Simulation summary

At the DFT-PBEsol level, the neutral Lu self-interstitial in tetragonal Fr$_{3}$LuF$_{6}$ [I4/m, No. 87] (30-atom simulation cell) shows a greatest distance moved by any host atom of 1.304 Å.
At the DFT-PBEsol level, the neutral Na self-interstitial in orthorhombic NaNpCO$_{5}$ [Pmn2$_{1}$, No. 31] (32-atom simulation cell) shows a greatest distance moved by any host atom of 0.198 Å.
At the r²SCAN+D3(BJ) level, the neutral Hf self-interstitial in trigonal Hf$_{3}$TiS$_{4}$Se$_{4}$ [P-3m1, No. 164] (36-atom simulation cell) shows a greatest distance moved by any host atom of 0.094 Å.
According to DFT-r2SCAN, a neutral Si interstitial in SnSi4 [Imma] (50-atom cell) has a greatest distance moved by any host atom of 0.098 Å.
According to DFT-r2SCAN, a neutral H interstitial in monoclinic Ba$_{2}$HgAsBi [Cc, No. 9] (30-atom simulation cell) has a greatest distance moved by any host atom of 0.405 Å.
According to DFT-r2SCAN, a neutral O interstitial in hexagonal SrMg$_{6}$Au$_{4}$ [P-6m2, No. 187] (33-atom simulation cell) has a greatest distance moved by any host atom of 0.316 Å.
According to DFT-r2SCAN, the neutral O self-interstitial in cubic Ca$_{6}$NbO$_{8}$ [Fm-3m, No. 225] (30-atom simulation cell) has a greatest distance moved by any host atom of 0.359 Å.
According to DFT-r2SCAN, a neutral He interstitial in tetragonal Ag$_{3}$GeS$_{4}$ [I-42m, No. 121] (32-atom simulation cell) has a greatest distance moved by any host atom of 0.153 Å.
At the DFT-r2SCAN level, the neutral P self-interstitial in triclinic Ni$_{12}$P$_{5}$ [P-1, No. 2] (34-atom simulation cell) shows a greatest distance moved by any host atom of 0.405 Å.
At the DFT-r2SCAN level, a neutral F interstitial in triclinic Pb$_{2}$Cd$_{2}$S$_{3}$Te [P1, No. 1] (32-atom simulation cell) shows a greatest distance moved by any host atom of 0.436 Å.
According to DFT-r2SCAN, a neutral Pd interstitial in Y3Pd2 [R-3] (30-atom cell) has a greatest distance moved by any host atom of 0.162 Å.
According to DFT-PBEsol, the neutral O self-interstitial in trigonal RuTlTeO$_{6}$ [P312, No. 149] (27-atom simulation cell) has a greatest distance moved by any host atom of 0.887 Å.